Calculated properties

The band of the bend of SiH bonded to Ge and two Si (the higher in wavenumber of 2 such; one mode per cell) at the reacting site before the step H* + Cl* → HCl(g) (at the two atoms of one dimer (Si-H and Ge-Cl)) on otherwise clean Si(001)-2×1 (2.4 nm² cell) was studied in r²SCAN+rVV10 (remark: not checked against measurements; this method's intensities are noisy on Si and Ge, and weak ones by twofold or more), where its surface-normal component of the infrared intensity per cell equals 0.0 km/mol.

Within rev-vdW-DF2, the band of the bend of CH bonded to two C (mixed with the C-C stretch of CH bonded to two C; the highest in wavenumber of 7 such; one mode per cell) at the reacting site after the step O-H* + Hf(MeCp)2Me(OMe) → O-Hf(MeCp)2(OMe)* + CH4 on hydroxylated α-Al2O3(0001) surface with 15.3 bridging OH groups per nm² (simulation cell of 1.4 nm²) (remark: not checked against measurements; the product may have lower forms) is found to have a surface-normal component of the infrared intensity per cell of 3.8 km/mol.

The band of the bend of OH bonded to Si (mixed with the motion of the slab's own bonds; Si-O stretch of OH bonded to Si; one mode per cell) on amorphous SiO2 surface with 2.1 trimethylsiloxy and 2.1 OH groups per nm² (simulation cell of 1.5 nm²) was studied in r²SCAN+rVV10 (remark: not checked against measurements; one small patch, and a learned potential made the glass), where its surface-normal component of the infrared intensity per cell equals 2.6 km/mol.

The band of the scissor of NH2 bonded to Si (5 modes per cell) on Si3N4 (amorphous, surface NH2: 4.3 nm⁻², surface NH: 4.3 nm⁻²) (simulation cell of 1.2 nm²) was studied in rev-vdW-DF2 (remark: not checked against measurements; one small patch, and a learned potential made the glass), where its surface-normal component of the infrared intensity per cell equals 110 km/mol.